Calculated properties

r²SCAN run on ordered Ga0.25Al0.75P (No. 215), Cr dopant on a Ga site, alloy with ordered site occupancies finished: number of unpaired electrons in the +1 charge state = 2, number of unpaired electrons in the 0 charge state = 3, number of unpaired electrons in the -1 charge state = 4, number of unpaired electrons in the -2 charge state = 5, on-site magnetic moment of Cr in the +1 charge state, integrated over the PAW sphere = 2.28 μB, on-site magnetic moment of Cr in the 0 charge state, integrated over the PAW sphere = 2.76 μB
r²SCAN run on Aurivillius-phase strontium bismuth tantalate (No. 36), Mn interstitial defect (remark: a lower state may be missing) finished: number of unpaired electrons in the +1 charge state = 4, on-site magnetic moment of Mn in the +6 charge state, integrated over the PAW sphere = 1.22 μB, on-site magnetic moment of Mn in the +5 charge state, integrated over the PAW sphere = 1.90 μB, on-site magnetic moment of Mn in the +4 charge state, integrated over the PAW sphere = 2.67 μB, on-site magnetic moment of Mn in the +3 charge state, integrated over the PAW sphere = 3.40 μB, on-site magnetic moment of Mn in the +2 charge state, integrated over the PAW sphere = 3.07 μB
r²SCAN run on ordered Hf0.5Zr0.5O2 (No. 4), Cr interstitial defect, alloy with ordered site occupancies (remark: a lower state may be missing) finished: number of unpaired electrons in the +5 charge state = 1, number of unpaired electrons in the +4 charge state = 2, number of unpaired electrons in the +3 charge state = 3, number of unpaired electrons in the +2 charge state = 2, number of unpaired electrons in the -1 charge state = 1, number of unpaired electrons in the -2 charge state = 0.0
r²SCAN run on rhombohedral barium titanate, Sc dopant on a Ti site finished: number of unpaired electrons in the +1 charge state = 0.0, number of unpaired electrons in the 0 charge state = 1, number of unpaired electrons in the -1 charge state = 0.0